vdW-DF2 predicts that Sb2STe2 (C2/m) has a volume of 34.3 Å³ per atom.